MACE-MPA-0 (machine-learned potential) gives the Hᵢ[0] defect in Sr₂Zr₇O₁₆ (space group R3̄, rhombohedral) (25-atom cell, μi = μi(pure element)) an energy of formation of 0.6 eV.
AM05 predicts that a (101̄0) slab of NiAs-type magnesium telluride (d_slab = 18.3 Å) has an EA of 4.4 eV.
PW91 gives the V(O)[0] defect (site 4 of 4) in ordered Hf₀.₅Zr₀.₅O₂ (space group Pc, monoclinic) (24-atom cell, μi = μi(pure element)) (remark: doubtful: it includes the strain energy of another functional's geometry) an energy of formation of 6.3 eV.
r²SCAN gives a sheet of Pb2SeS an EA of 2.8 eV.
GGA-PBE gives a (101̄0) slab of AlGa₅N₆ (space group P31m, trigonal) (d_slab = 4.8 Å) a valence band maximum below the vacuum level of 5.5 eV.
LDA gives a free-standing 2D crystal of CrGaS₂Br₂ (space group Pmm2, orthorhombic) (2 layers thick) an EA of 5.6 eV.
PBE+D3(BJ) gives a neutral Se-on-Mo antisite in TiMoS3Se (space group P3m1) (24-atom cell) (remark: doubtful: the average over energy may be far from the value at the Fermi level itself, and can even change the other way) a near-Fermi-level density of states (DOS, window half-width ≈ 0.4 eV) of 0.423 states/eV per atom.
r2SCAN+rVV10 predicts that a sheet of Hf2SSe2Te has a near-Fermi-level density of states (DOS, window half-width ≈ 0.4 eV) of 0.078 states/eV per atom.
GGA-PBEsol gives LaNi₄Pt (space group Cmmm, orthorhombic) a near-Fermi-level density of states (DOS, window half-width ≈ 0.4 eV) of 1.049 states/eV per atom, a spin polarization near the Fermi level of -25.71 %, a maximum local spin moment of 0.325 μ_B and a mixing energy relative to LaNi₅ and LaPt₅ in the P6/mmm structure of -80.03 meV per atom.
GGA-PBEsol gives a free-standing 2D crystal of ordered Hf₀.₅Zr₀.₅Se₀.₅S₁.₅ a valence band maximum below the vacuum level of 6.0 eV.
GGA-PBEsol gives Li₄H₈O₄IBr₂Cl (space group Pm, monoclinic) a direction-averaged hole mass mh (harmonic mean) of 1.100 mₑ and a mixing energy relative to Li₄H₈O₄Br₃Cl and Li₄H₈O₄I₃Cl in the Pm structure of 4.148 meV per atom.
vdW-DF-C09 gives the (010) surface of HfZr2TiN2 (space group Amm2) (3.8 Å film) a near-Fermi-level density of states (DOS, window half-width ≈ 0.2 eV) of 0.951 states/eV per atom.
GGA-PBEsol gives the N(C)[0] defect in TaWCN (space group Pmm2, orthorhombic) (32 atoms per supercell) a near-Fermi-level density of states (DOS, window half-width ≈ 0.4 eV) of 0.084 states/eV per atom.
GGA-PBEsol predicts that a (112̄0) slab of CaIn₂P₂ (space group P6₃/mmc, hexagonal) (d_slab = 4.0 Å) has a mean nearest-neighbour (NN) spacing of 2.543 Å, a slab thickness between the outermost nuclei of 2.211 Å and a shortest interatomic contact of 2.485 Å.
GGA-PBEsol predicts that the (11-20) surface of AlH3 (space group R-3c) (4.4 Å film) has an EA of 3.4 eV.
r2SCAN+rVV10 gives LaNi₂SnSi (space group I4mm, tetragonal) a near-Fermi-level density of states (DOS, window half-width ≈ 0.4 eV) of 0.698 states/eV per atom.
GGA-PBEsol predicts that ordered Sn₀.₅Ge₀.₅Se₀.₅Te₀.₅ (space group R3m, rhombohedral) has a length of lattice vector a of 4.172 Å and a c-axis lattice parameter of 21.28 Å.
LDA predicts that a free-standing 2D crystal of V₂MoO₈ (space group Cm, monoclinic) (2 layers thick) has a CBM effective mass of 1.00 mₑ.
HSE predicts that a free-standing 2D crystal of ZrSnSe₃S has a valence band maximum below the vacuum level of 6.5 eV.
GGA-PBEsol predicts that a (100) slab of Fe₂ZrSi₂ (space group I4/mmm, tetragonal) (d_slab = 3.8 Å) (remark: doubtful) has a surface energy of 2.7 J/m^2.
SevenNet-0 (machine-learned potential) gives Ga₃PO₇ (space group R3m, rhombohedral) a ΔHf of -2.0 eV per atom.
HSE predicts that a (001) slab of rock-salt strontium sulfide (space group Fm3̄m, cubic) (d_slab = 12.1 Å) has an EA of 1.6 eV.
PBEsol+D3 gives the V(O)[0] defect in Cs₂HgO₂ (space group I4/mmm, tetragonal) (-2% biaxial (001) strain, 25-atom supercell, elemental reference states) an energy of formation of 2.5 eV.
LAK predicts that a (110)-oriented slab of zinc germanium arsenide (≈8 Å thick, As → Bi substitution at the outermost As sites) has an EA of 4.2 eV.
HSE06@PBE gives a sheet of SnAsSe3 (space group R-3) (1 layer) a valence band maximum below the vacuum level of 5.5 eV.
GGA-PBEsol predicts that a (112̄0) slab of ilmenite sodium bismuthate (space group R3̄, rhombohedral) (d_slab = 8.4 Å) has a surface energy of 0.9 J/m^2.
GGA-PBEsol gives the Ga(Ti) defect in Ag₂CdTiO₄ (space group P3̄m1, trigonal) (sublattice concentration 1/4) a length of lattice vector a of 3.121 Å, a c-axis lattice parameter of 12.70 Å, an average bond length at the dopant site (6 nearest neighbors) of 2.041 Å and a ΔV/V (per-atom volumes) of -0.155 %.
MACE-MPA-0 (machine-learned potential) gives the Oᵢ[0] defect in ordered Ga₀.₆Al₀.₄P₀.₂As₀.₈ (space group Cm, monoclinic) (30-atom cell, μi = μi(pure element)) an energy of formation of -2.4 eV.
LDA gives Pd3P2S8 (space group P-3m1) a direction-averaged hole mass mh (harmonic mean) of 1.195 mₑ.
PBE0 predicts that Al₃Ga₃As₄Sb₂ (space group Cm, monoclinic) has a calculated Eg of 1.9 eV.
GGA-PBE gives lead titanate (space group Cmm2, orthorhombic) (ε_biaxial = -2.4%, strain plane (110)) a length of lattice vector a of 5.296 Å, a b lattice parameter of 5.495 Å and a c-axis lattice parameter of 4.637 Å.
GGA-PBEsol predicts that ordered Si₁.₅Ge₀.₅C (space group P2₁, monoclinic) has a near-Fermi-level density of states (DOS, window half-width ≈ 0.4 eV) of 0.176 states/eV per atom.